DFT results

HSE06 hybrid DFT gives CrCa<sub>2</sub>P<sub>3</sub> (P-1, #2) (-1% isotropic strain within the (001) plane) a strain energy of 1.170 meV/atom and a mean in-plane stress σ<sub>∥</sub> (positive = tensile) of -0.912 GPa.

MACE-MPA-0 (machine-learned potential) predicts that Al<sub>3</sub>Ni<sub>2</sub>Ru (P-3m1, #164) (+0.75% isotropic strain within the (11-20) plane) has a strain energy of 1.408 meV/atom and a mean in-plane stress σ<sub>∥</sub> (positive = tensile) of 2.335 GPa.

r2SCAN+D3(BJ) predicts that ε-indium(II) selenide (P-6m2, #187) (uniaxial [11-20] strain of +3.6%, laterally clamped) has a strain energy of 7.731 meV/atom and a uniaxial normal stress (compression negative) of 2.288 GPa.

SevenNet-l3i5 (machine-learned potential) predicts that MoCrCN (P3m1, #156) (+2% isotropic strain within the (0001) plane) has a strain energy of 14.04 meV/atom and a mean in-plane stress σ<sub>∥</sub> (positive = tensile) of 11.09 GPa.